First-principles data

Calculations on the reaction In-O + HCl → In-Cl + H-O of one molecule with one In-O bond in amorphous In2O3 (at one 2.33 Å bond picked for a low transition state, with the attacked In bonded to 6 O, and the leaving O to 4 In at angles of 105°, 120° and 134° to the bond, in the product) with r2SCAN+rVV10 (remark: a learned potential made the glass; other bonds change too; the molecule falls apart with no barrier) yield a Bader charge of the attacked In of 1.92 e, a Bader charge of the leaving O of -1.27 e, a Bader charge of the molecule's Cl of -0.70 e and a Bader charge of the transferred H of 0.60 e.